We ran r²SCAN on AlFeMn2 (Imm2) and found that its plasma energy is 2.49 eV, its RMS Fermi velocity is 2.72 ×10⁵ m/s, its ρ·λ is 22.5 ×10⁻¹⁶ Ω m², its minimum plasma frequency is 1.51 eV, its maximum plasma frequency is 2.94 eV and its product of resistivity and electron mean free path along the most favourable axis is 16.1 ×10⁻¹⁶ Ω m².

When EuGa2O7B2 (C2) is calculated with r²SCAN, the plasma energy is 0.47 eV, the RMS Fermi velocity is 1.27 ×10⁵ m/s, the ρ·λ is 584 ×10⁻¹⁶ Ω m², the minimum plasma frequency is 0.46 eV, the maximum plasma frequency is 0.48 eV and the product of resistivity and electron mean free path along the most favourable axis is 570 ×10⁻¹⁶ Ω m².

We ran r²SCAN on IrScB4 (Pbam) and found that its plasma energy is 3.38 eV, its RMS Fermi velocity is 4.31 ×10⁵ m/s, its ρ·λ is 20.0 ×10⁻¹⁶ Ω m², its minimum plasma frequency is 2.89 eV, its maximum plasma frequency is 3.62 eV and its product of resistivity and electron mean free path along the most favourable axis is 18.0 ×10⁻¹⁶ Ω m².

We ran r²SCAN on Ag8Te2S (C2/m) and found that its plasma energy is 2.61 eV, its RMS Fermi velocity is 4.37 ×10⁵ m/s, its ρ·λ is 34.7 ×10⁻¹⁶ Ω m², its minimum plasma frequency is 2.17 eV, its maximum plasma frequency is 3.00 eV and its product of resistivity and electron mean free path along the most favourable axis is 29.8 ×10⁻¹⁶ Ω m².

When Rh12Ba2Si7 (P-6) is calculated with r²SCAN, the plasma energy is 2.05 eV, the RMS Fermi velocity is 2.19 ×10⁵ m/s, the ρ·λ is 28.1 ×10⁻¹⁶ Ω m², the minimum plasma frequency is 1.67 eV, the maximum plasma frequency is 2.67 eV and the product of resistivity and electron mean free path along the most favourable axis is 17.2 ×10⁻¹⁶ Ω m².

We ran r²SCAN on MgPtZn (Cmcm) and found that its plasma energy is 6.89 eV, its RMS Fermi velocity is 9.57 ×10⁵ m/s, its ρ·λ is 10.5 ×10⁻¹⁶ Ω m², its minimum plasma frequency is 5.49 eV, its maximum plasma frequency is 8.50 eV and its product of resistivity and electron mean free path along the most favourable axis is 7.34 ×10⁻¹⁶ Ω m².

When Y4SiSeS2 (P2/m) is calculated with r²SCAN, the plasma energy is 4.28 eV, the RMS Fermi velocity is 7.10 ×10⁵ m/s, the ρ·λ is 19.9 ×10⁻¹⁶ Ω m², the minimum plasma frequency is 3.87 eV, the maximum plasma frequency is 4.71 eV and the product of resistivity and electron mean free path along the most favourable axis is 17.4 ×10⁻¹⁶ Ω m².

When Ca6Sb2ON (Fm-3m) is calculated with r²SCAN, the plasma energy is 2.79 eV, the RMS Fermi velocity is 5.47 ×10⁵ m/s and the ρ·λ is 35.7 ×10⁻¹⁶ Ω m².